Formula & Space group & System & Theory & Result \\
\hline
BiSbI6 & R3 & sheet, 1 layer & PBE+D3(BJ) & mean distance to the closest neighbouring atom 3.046 angstrom; thickness t measured between outermost atomic centres 3.612 angstrom; a-axis lattice constant 7.474 angstrom \\
ordered Ta$_{0.5}$Nb$_{0.5}$C (100) & C2/m, no. 12 & 17.8 Å thick & GGA-PBEsol & mean distance to the closest neighbouring atom 2.174 angstrom; distance between the top and bottom atomic planes of the slab 15.68 angstrom; closest atom–atom distance 2.075 angstrom \\
barium monosilicide & - & (100) slab, t ≈ 7 Å, outermost Ba atoms replaced with La & GGA-PBEsol & mean distance to the closest neighbouring atom 2.797 angstrom; thickness t measured between outermost atomic centres 4.670 angstrom; first-neighbor distance from a substitutional site to the film's host atoms 3.048 angstrom \\
In$_2$AlP$_2$As (11$\bar{2}$0) & P3m1, no. 156 & 6.2 Å thick & GGA-PBE & mean distance to the closest neighbouring atom 2.475 angstrom; distance between the top and bottom atomic planes of the slab 4.695 angstrom; closest atom–atom distance 2.332 angstrom \\
B1 lead telluride (001) & - & 16.1 Å thick & GGA-PBEsol & mean distance to the closest neighbouring atom 3.105 angstrom; distance between the top and bottom atomic planes of the slab 12.83 angstrom; closest atom–atom distance 3.044 angstrom \\
TiGeSi (100) & Fdd2, no. 43 & 3.7 Å thick & GGA-PBEsol & mean distance to the closest neighbouring atom 2.485 angstrom; distance between the top and bottom atomic planes of the slab 2.783 angstrom; closest atom–atom distance 2.457 angstrom \\
SnZnS$_2$ & R3m, no. 160 & isolated sheet, 2-layer stack & rev-vdW-DF2 & mean distance to the closest neighbouring atom 2.440 angstrom; thickness t measured between outermost atomic centres 12.59 angstrom; average interlayer spacing 7.812 angstrom \\
bcc Fe & Im-3m & (001) surface, 9.9 Å film & GGA-PBE & mean distance to the closest neighbouring atom 2.452 angstrom; distance between the top and bottom atomic planes of the slab 8.553 angstrom; closest atom–atom distance 2.443 angstrom \\
indium antimonide & - & (110) slab, t ≈ 9 Å, outermost Sb atoms replaced with As & GGA-PBEsol & mean distance to the closest neighbouring atom 2.699 angstrom; thickness t measured between outermost atomic centres 7.071 angstrom; first-neighbor distance from a substitutional site to the film's host atoms 2.647 angstrom \\
BiSbSe2Te & C2/m & sheet, 1 layer & PBE+D3(BJ) & mean distance to the closest neighbouring atom 2.877 angstrom; thickness t measured between outermost atomic centres 7.281 angstrom; a-axis lattice constant 4.132 angstrom; b 7.177 angstrom \\
rhodium trifluoride (11$\bar{2}$0) & R$\bar{3}$c, no. 167 & 12.2 Å thick & GGA-PBEsol & mean distance to the closest neighbouring atom 1.950 angstrom; distance between the top and bottom atomic planes of the slab 11.84 angstrom; closest atom–atom distance 1.872 angstrom \\
lithium & - & (11$\bar{2}$0) slab, t ≈ 8 Å, outermost Li atoms replaced with Sc & GGA-PBEsol & mean distance to the closest neighbouring atom 2.984 angstrom; thickness t measured between outermost atomic centres 6.527 angstrom; first-neighbor distance from a substitutional site to the film's host atoms 3.052 angstrom \\
NiCuAl2 & P4/mmm & (110) surface, 8.3 Å film & GGA-PBE & mean distance to the closest neighbouring atom 2.493 angstrom; distance between the top and bottom atomic planes of the slab 6.392 angstrom; closest atom–atom distance 2.411 angstrom \\
Na2PtC2 & P-3m1 & (11-20) surface, 6.8 Å film & r²SCAN & mean distance to the closest neighbouring atom 1.899 angstrom; distance between the top and bottom atomic planes of the slab 4.600 angstrom; closest atom–atom distance 1.269 angstrom \\
ZrS2 & P21/c & (010) surface, 9.5 Å film & GGA-PBEsol & mean distance to the closest neighbouring atom 2.451 angstrom; distance between the top and bottom atomic planes of the slab 8.204 angstrom; closest atom–atom distance 2.338 angstrom \\
Hf$_3$S$_2$Se$_2$Te$_2$ & C2/m, no. 12 & isolated sheet, 2-layer stack & rev-vdW-DF2 & mean distance to the closest neighbouring atom 2.651 angstrom; thickness t measured between outermost atomic centres 10.40 angstrom; average interlayer spacing 6.640 angstrom \\
CsRbGa$_2$S$_4$ (100) & C2, no. 5 & 17.7 Å thick & GGA-PBE & mean distance to the closest neighbouring atom 2.596 angstrom; distance between the top and bottom atomic planes of the slab 16.29 angstrom; closest atom–atom distance 2.298 angstrom \\
ordered PbS$_{0.6}$Se$_{0.4}$ (11$\bar{2}$0) & R$\bar{3}$m, no. 166 & 4.2 Å thick & GGA-PBEsol & mean distance to the closest neighbouring atom 2.732 angstrom; distance between the top and bottom atomic planes of the slab 2.071 angstrom; closest atom–atom distance 2.695 angstrom \\
sodium lanthanum oxide (110) & I4$_1$/amd, no. 141 & 10.2 Å thick & GGA-PBE & mean distance to the closest neighbouring atom 2.301 angstrom; distance between the top and bottom atomic planes of the slab 8.248 angstrom; closest atom–atom distance 2.241 angstrom \\
ScGaAl$_2$N$_4$ (010) & Cm, no. 8 & 6.5 Å thick & GGA-PBE & mean distance to the closest neighbouring atom 1.875 angstrom; distance between the top and bottom atomic planes of the slab 5.233 angstrom; closest atom–atom distance 1.803 angstrom \\
PdNb$_2$S$_6$ & C2/m, no. 12 & isolated sheet, 1 layer thick & rev-vdW-DF2 & mean distance to the closest neighbouring atom 2.413 angstrom; thickness t measured between outermost atomic centres 3.692 angstrom; a-axis lattice constant 3.256 angstrom; b 18.14 angstrom \\
Cu$_2$InGaO$_4$ (11$\bar{2}$0) & P$\bar{3}$m1, no. 164 & 6.3 Å thick & GGA-PBEsol & mean distance to the closest neighbouring atom 1.866 angstrom; distance between the top and bottom atomic planes of the slab 5.067 angstrom; closest atom–atom distance 1.822 angstrom \\
I-copper tungsten sulfide & I$\bar{4}$2m, no. 121 & isolated sheet, 1 layer thick & PBE+D3(BJ) & mean distance to the closest neighbouring atom 2.264 angstrom; thickness t measured between outermost atomic centres 2.615 angstrom; a-axis lattice constant 5.395 angstrom \\
TiSiC$_2$ (11$\bar{2}$0) & P3m1, no. 156 & 4.9 Å thick & GGA-PBEsol & mean distance to the closest neighbouring atom 1.867 angstrom; distance between the top and bottom atomic planes of the slab 3.475 angstrom; closest atom–atom distance 1.795 angstrom \\